PbAt2, sheet by PET-MAD-S 1.6 (machine-learned potential) (remark: doubtful: it includes the strain energy of another functional's geometry) → heat of formation -0.72 eV per atom
Mg2CrMoN4 in P-6m2, 1 + 1 superlattice by DFT-LDA (remark: doubtful: it includes the strain energy of another functional's geometry) → heat of formation -1.18 eV per atom
NbSTa in P4mm, No. 99, 1 + 1 superlattice by rVV10 → heat of formation -0.66 eV per atom
Fe2Co2Ni3Pd3 in Pm, 1 + 1 superlattice by SevenNet-l3i5 (machine-learned potential) → heat of formation 0.08 eV per atom
HfSnTe4 in P3m1, 1 + 1 superlattice by optB86b-vdW (remark: doubtful: it includes the strain energy of another functional's geometry) → heat of formation -0.44 eV per atom
AlCuPt2W2 in P4mm, No. 99, 1 + 1 superlattice by DFT-LDA (remark: doubtful: it includes the strain energy of another functional's geometry) → heat of formation -0.26 eV per atom
Rb2ZrI3Br3 in R3m, 1 + 1 superlattice by hybrid DFT (HSE06) → heat of formation -1.64 eV per atom
HgGeBi2 in I-42d by OFR2 (remark: doubtful: it includes the strain energy of another functional's geometry) → heat of formation 0.20 eV per atom
AlAuGa2La in Imm2, No. 44 by hybrid DFT (HSE06) → heat of formation -0.76 eV per atom
HfS4Sn in C2/m, No. 12 by rev-vdW-DF2 → heat of formation -1.06 eV per atom
FeHf3Se2Zr3 in P-62m, No. 189, 1 + 1 superlattice by DFT (PBEsol) → heat of formation -0.75 eV per atom
Ga2Pt2Y in P4/nmm, No. 129 by DFT (PBEsol) → heat of formation -0.96 eV per atom
ZrTaNbMoS8 in Pm, 2 + 2 superlattice by r2SCAN+D3(BJ) → heat of formation -1.26 eV per atom
CoPdSi2 in P21/m, No. 11, 1 + 1 superlattice by AM05 (remark: doubtful: it includes the strain energy of another functional's geometry) → heat of formation -0.65 eV per atom
CCuInTbY in Pmmm, No. 47, 3 + 3 superlattice by DFT (r2SCAN) (remark: doubtful: it includes the strain energy of another functional's geometry) → heat of formation -0.35 eV per atom
InNb2O8Sc in P2, No. 3, 1 + 1 superlattice by hybrid DFT (HSE06) → heat of formation -2.71 eV per atom
Nb2V2PdIn in Cmm2, 2 + 2 superlattice by DFT (PBEsol) → heat of formation -0.14 eV per atom
ordered RbAlAs0.5P0.5 in P2/m, No. 10, 1 + 1 superlattice by DFT (r2SCAN) → heat of formation -0.57 eV per atom
CuHfPdRu in P4/mmm, No. 123, 1 + 1 superlattice by r2SCAN+rVV10 (remark: doubtful: it includes the strain energy of another functional's geometry) → heat of formation -0.52 eV per atom
ZrNiAuSi2 in I-4m2 by hybrid DFT (HSE06) → heat of formation -0.58 eV per atom
TiCr2 in Fd-3m by hybrid DFT (HSE06) → heat of formation 0.62 eV per atom
scheelite-type calcium molybdenum oxide by DFT (PBEsol) → heat of formation -2.59 eV per atom [measured: formation enthalpy = -1541.4 kJ/mol (single crystal, 298 K)]
Nb2NiRu in P4/mmm, No. 123, 1 + 1 superlattice by RPA@r2SCAN → heat of formation -0.17 eV per atom
ordered Ba0.5Sr0.5ZnSi in P4mm, No. 99 by hybrid DFT (HSE06) (remark: doubtful: it includes the strain energy of another functional's geometry) → heat of formation -0.38 eV per atom
Ta3Nb3Te2 in R32, 1 + 1 superlattice by DFT (r2SCAN) → heat of formation -0.09 eV per atom
NbIrCo2 in Ama2 by SevenNet-0 (machine-learned potential) → heat of formation -0.29 eV per atom
AgHfNi4 in F-43m, No. 216 by DFT (r2SCAN) → heat of formation -0.32 eV per atom
Cu3Li2Ni3 in R-3m, No. 166, 1 + 1 superlattice by MACE-MPA-0 (machine-learned potential) → heat of formation -0.01 eV per atom
InSnCu2 in P-6m2, 1 + 1 superlattice by DFT (PBEsol) → heat of formation -0.03 eV per atom
ordered Mg0.5Zn0.25Cd0.25S0.25Se0.75 in Cm, No. 8, 1 + 1 superlattice by hybrid DFT (HSE06) → heat of formation -1.13 eV per atom
CrMnS4 in P-6m2, No. 187, 1 + 1 superlattice by r2SCAN+D3(BJ) (remark: doubtful) → heat of formation -0.64 eV per atom
HfTiZr2S2Se6 in Pm, 1 + 1 superlattice by SevenNet-0+D3(BJ) (machine-learned potential) → heat of formation -1.36 eV per atom